Computed values

tetragonal Fe$_{5}$Ir$_{4}$ (space group I4/mmm), +1.2% shear strain between [110] and [001] by HSE06 hybrid DFT (remark: not the ground state) → density of states within about 0.2 eV of the Fermi energy 0.417 states/eV per atom, spin polarisation of the electronic states near the Fermi level 9.25 %, largest local magnetic moment (spin contribution) 3.251 Bohr magnetons
rhombohedral gold monocyanide (space group R3m) by r2SCAN+rVV10 → direction-averaged hole mass m$_{h}$ (harmonic mean) 1.321 m_0
tetragonal Mn$_{5}$Ga$_{2}$Al (space group I4/mmm) by rVV10 (remark: not the ground state) → formation energy -0.1 eV per atom
In3GaAl4SbAs7 (space group Pm), +3.6% biaxial strain in the (100) plane by PET-OMat-S (machine-learned potential) → elastic strain energy 19.74 meV/atom, mean in-plane stress (negative in compression) 3.218 GPa
cubic CrZn$_{12}$ (space group Im$\bar{3}$) by SevenNet-l3i5 (machine-learned potential) (remark: not the ground state) → VRH shear modulus G 12.43 GPa, Hill-averaged Young's modulus 35.10 GPa, elastic stiffness coefficient c$_{11}$ 74.36 GPa, elastic stiffness coefficient c$_{12}$ 62.43 GPa, elastic stiffness coefficient c$_{44}$ 20.23 GPa, Poisson's ratio ν$_{H}$ in the Hill approximation 0.412
rhombohedral MnAuF$_{6}$ (space group R$\bar{3}$) by DFT (PBEsol) → volume per atom 13 Å3/atom
C22H12N2O2S (space group P-1) by DSH → theoretical energy band gap 2.6 eV
monoclinic CoNi$_{2}$Se$_{4}$ (space group C2/m) by PBEsol+DMFT → theoretical energy band gap 0.0 eV
Fe2AgGa3 (space group P4/mmm) by DFT (PBEsol) → incompressibility 146 GPa
cubic manganese aluminum (space group Pm$\bar{3}$m), +1.5% uniaxial strain along [111], other dimensions held by TM → magnetic moment per atom 1.0 Bohr magnetons per atom
orthorhombic Co$_{3}$Cu$_{3}$Al$_{2}$ (space group Amm2), +1.5% biaxial strain in the (001) plane by DFT (PBEsol) → density of states within about 0.2 eV of the Fermi energy 0.921 states/eV per atom, spin polarisation of the electronic states near the Fermi level -52.65 %, largest local magnetic moment (spin contribution) 0.991 Bohr magnetons, elastic strain energy 4.393 meV/atom, mean in-plane stress (negative in compression) 4.257 GPa
monoclinic In$_{3}$AsS$_{3}$ (space group Cm), -1.5% biaxial strain in the (010) plane by r2SCAN meta-GGA → volume per atom 27 Å3/atom
CdV2Se4 (space group C2/m) by r2SCAN meta-GGA → average nearest-neighbor distance at the 6-coordinate Cd site 2.816 angstrom
monoclinic LiCuGa$_{2}$Se$_{2}$S$_{2}$ (space group C2) by DFT (PBEsol) → CBM effective mass 0.16 m_0
trigonal WNb$_{3}$S$_{4}$Se$_{2}$Te$_{2}$ (space group P3m1) by TASK → density of states within about 0.4 eV of the Fermi energy 0.588 states/eV per atom
orthorhombic carbon bisulfide (space group Cmce) by rVV10 → median of the optical transition energies 3.868 eV